Simulation summary

Within r2SCAN + spin-orbit coupling, PtSiSb in Pbca (remark: The undoped crystal's own electrons and holes change the coefficient by 10 μV/K or more up to 10¹⁸ per cm³ at 300 K, up to 10¹⁹ at 600 K and up to 10²⁰ at 900 K, and the second set's often at heavier doping and lower temperature too. Those values hang on the gap, and on giving electrons and holes the same relaxation time. HSE06 gives these bands a gap of 0.40 eV) is found to have a relaxation-time-normalized electrical conductivity of the undoped crystal parallel to the c axis at 300 K of 0.036 ×10¹⁸ per Ω m s, a relaxation-time-normalized electrical conductivity of the undoped crystal parallel to the c axis at 600 K of 0.76 ×10¹⁸ per Ω m s and a relaxation-time-normalized electrical conductivity of the undoped crystal parallel to the c axis at 900 K of 2.8 ×10¹⁸ per Ω m s.
delafossite CuGaO2 in R-3m was studied in r2SCAN + spin-orbit coupling (remark: The undoped crystal's own electrons and holes change the coefficient by 10 μV/K or more up to 10¹⁸ per cm³ at 900 K, and the second set's often at heavier doping and lower temperature too. Those values hang on the gap, and on giving electrons and holes the same relaxation time. r2SCAN usually makes a gap too narrow. HSE06 gives these bands a gap of 2.43 eV), where its intrinsic electrical conductivity divided by the relaxation time at 900 K equals 0.0072 ×10¹⁸ per Ω m s.
Within r2SCAN + spin-orbit coupling, Cu6TaVS8 in P-4m2 (remark: The undoped crystal's own electrons and holes change the coefficient by 10 μV/K or more up to 10¹⁸ per cm³ at 900 K, and the second set's often at heavier doping and lower temperature too. Those values hang on the gap, and on giving electrons and holes the same relaxation time. r2SCAN usually makes a gap too narrow. HSE06 gives these bands a gap of 2.14 eV) is found to have an intrinsic electrical conductivity divided by the relaxation time at 600 K of 3.3e-05 ×10¹⁸ per Ω m s and an intrinsic electrical conductivity divided by the relaxation time at 900 K of 0.0041 ×10¹⁸ per Ω m s.
Within r2SCAN + spin-orbit coupling, hexagonal-diamond Ge in P63/mmc (remark: The undoped crystal's own electrons and holes change the coefficient by 10 μV/K or more up to 10¹⁹ per cm³ at 300 K, up to 10¹⁹ at 600 K and up to 10²⁰ at 900 K, and the second set's often at heavier doping and lower temperature too. Those values, of which some even have their sign reversed, hang on the gap, and on giving electrons and holes the same relaxation time. r2SCAN can close a real gap. HSE06 gives these bands a gap of 0.29 eV) is found to have a σa/τ (undoped, 300 K) of 0.78 ×10¹⁸ per Ω m s, a σa/τ (undoped, 600 K) of 2.4 ×10¹⁸ per Ω m s, a σa/τ (undoped, 900 K) of 5.0 ×10¹⁸ per Ω m s, a relaxation-time-normalized electrical conductivity of the undoped crystal parallel to the c axis at 300 K of 0.12 ×10¹⁸ per Ω m s, a relaxation-time-normalized electrical conductivity of the undoped crystal parallel to the c axis at 600 K of 0.65 ×10¹⁸ per Ω m s and a relaxation-time-normalized electrical conductivity of the undoped crystal parallel to the c axis at 900 K of 2.6 ×10¹⁸ per Ω m s.
Within r2SCAN + spin-orbit coupling, Al5Sb3Te3 in Pmm2 (remark: The undoped crystal's own electrons and holes change the coefficient by 10 μV/K or more up to 10¹⁸ per cm³ at 900 K, and the second set's often at heavier doping and lower temperature too. Those values hang on the gap, and on giving electrons and holes the same relaxation time. r2SCAN usually makes a gap too narrow. HSE06 gives these bands a gap of 1.43 eV) is found to have a σa/τ (undoped, 600 K) of 0.00020 ×10¹⁸ per Ω m s, a σa/τ (undoped, 900 K) of 0.015 ×10¹⁸ per Ω m s, a conductivity-to-relaxation-time ratio (undoped, b direction, 600 K) of 5.1e-05 ×10¹⁸ per Ω m s, a conductivity-to-relaxation-time ratio (undoped, b direction, 900 K) of 0.0040 ×10¹⁸ per Ω m s, a relaxation-time-normalized electrical conductivity of the undoped crystal parallel to the c axis at 600 K of 7.6e-05 ×10¹⁸ per Ω m s and a relaxation-time-normalized electrical conductivity of the undoped crystal parallel to the c axis at 900 K of 0.0059 ×10¹⁸ per Ω m s.
Within r2SCAN + spin-orbit coupling, Pb(SeO3)2 in P21/c is found to have an intrinsic electrical conductivity divided by the relaxation time at 900 K of 8.1e-05 ×10¹⁸ per Ω m s.
RhAsP in P2_1/c was studied in HSE06 + spin-orbit coupling, where its intrinsic conductivity normalised by the scattering time τ along the axis of highest σ at 600 K equals 0.0061 ×10¹⁸ per Ω m s, its intrinsic conductivity normalised by the scattering time τ along the axis of highest σ at 900 K equals 0.18 ×10¹⁸ per Ω m s, its undoped σ/τ along the second-best conducting axis at 600 K equals 0.0048 ×10¹⁸ per Ω m s, its undoped σ/τ along the second-best conducting axis at 900 K equals 0.14 ×10¹⁸ per Ω m s, its undoped σ/τ along the least conducting axis at 600 K equals 0.0032 ×10¹⁸ per Ω m s and its undoped σ/τ along the least conducting axis at 900 K equals 0.098 ×10¹⁸ per Ω m s.
Within r2SCAN + spin-orbit coupling, BiInS3 in Pnma is found to have a σa/τ (undoped, 900 K) of 0.00089 ×10¹⁸ per Ω m s, a conductivity-to-relaxation-time ratio (undoped, b direction, 900 K) of 0.0024 ×10¹⁸ per Ω m s and a relaxation-time-normalized electrical conductivity of the undoped crystal parallel to the c axis at 900 K of 0.0011 ×10¹⁸ per Ω m s.
inverse perovskite Sr3PbO was studied in r2SCAN + spin-orbit coupling (remark: The undoped crystal's own electrons and holes change the coefficient by 10 μV/K or more up to 10¹⁹ per cm³ at 300 K, up to 10¹⁹ at 600 K and up to 10²⁰ at 900 K, and the second set's often at heavier doping and lower temperature too. Those values hang on the gap, and on giving electrons and holes the same relaxation time. r2SCAN usually makes a gap too narrow. HSE06 gives these bands a gap of 0.02 eV), where its intrinsic electrical conductivity divided by the relaxation time at 300 K equals 0.93 ×10¹⁸ per Ω m s, its intrinsic electrical conductivity divided by the relaxation time at 600 K equals 3.3 ×10¹⁸ per Ω m s and its intrinsic electrical conductivity divided by the relaxation time at 900 K equals 6.2 ×10¹⁸ per Ω m s.
Within r2SCAN + spin-orbit coupling, CdI2-type SiS2 in P-3m1 is found to have an intrinsic electrical conductivity divided by the relaxation time at 900 K of 0.0011 ×10¹⁸ per Ω m s.
PtSnTe in Pca2_1 was studied in HSE06 + spin-orbit coupling, where its σa/τ (undoped, 300 K) equals 0.084 ×10¹⁸ per Ω m s, its σa/τ (undoped, 600 K) equals 1.3 ×10¹⁸ per Ω m s, its σa/τ (undoped, 900 K) equals 4.2 ×10¹⁸ per Ω m s, its conductivity-to-relaxation-time ratio (undoped, b direction, 300 K) equals 0.078 ×10¹⁸ per Ω m s, its conductivity-to-relaxation-time ratio (undoped, b direction, 600 K) equals 1.2 ×10¹⁸ per Ω m s and its conductivity-to-relaxation-time ratio (undoped, b direction, 900 K) equals 3.9 ×10¹⁸ per Ω m s.
Within HSE06 + spin-orbit coupling, BiPd2O4 in P-1 is found to have an intrinsic electrical conductivity divided by the relaxation time at 300 K of 0.00042 ×10¹⁸ per Ω m s, an intrinsic electrical conductivity divided by the relaxation time at 600 K of 0.15 ×10¹⁸ per Ω m s and an intrinsic electrical conductivity divided by the relaxation time at 900 K of 1.2 ×10¹⁸ per Ω m s.
Within HSE06 + spin-orbit coupling, Ag2HgGeTe3Se in Cm is found to have an intrinsic electrical conductivity divided by the relaxation time at 300 K of 0.00044 ×10¹⁸ per Ω m s, an intrinsic electrical conductivity divided by the relaxation time at 600 K of 0.052 ×10¹⁸ per Ω m s and an intrinsic electrical conductivity divided by the relaxation time at 900 K of 0.37 ×10¹⁸ per Ω m s.
Within r2SCAN + spin-orbit coupling, LaGaOSe2 in Pca2_1 is found to have an intrinsic electrical conductivity divided by the relaxation time at 900 K of 2.2e-05 ×10¹⁸ per Ω m s.
Within r2SCAN + spin-orbit coupling, BiCuZrS4 in Imma (remark: The undoped crystal's own electrons and holes change the coefficient by 10 μV/K or more up to 10¹⁹ per cm³ at 600 K and up to 10²⁰ at 900 K, and the second set's often at heavier doping and lower temperature too. Those values, of which some even have their sign reversed, hang on the gap, and on giving electrons and holes the same relaxation time. r2SCAN usually makes a gap too narrow. HSE06 gives these bands a gap of 0.87 eV) is found to have a relaxation-time-normalized electrical conductivity of the undoped crystal parallel to the c axis at 300 K of 0.00063 ×10¹⁸ per Ω m s, a relaxation-time-normalized electrical conductivity of the undoped crystal parallel to the c axis at 600 K of 0.075 ×10¹⁸ per Ω m s and a relaxation-time-normalized electrical conductivity of the undoped crystal parallel to the c axis at 900 K of 0.43 ×10¹⁸ per Ω m s.
Within r2SCAN + spin-orbit coupling, Ruddlesden–Popper Cs2SnI2Cl2 is found to have a σa/τ (undoped, 900 K) of 0.0011 ×10¹⁸ per Ω m s and a relaxation-time-normalized electrical conductivity of the undoped crystal parallel to the c axis at 900 K of 1.1e-06 ×10¹⁸ per Ω m s.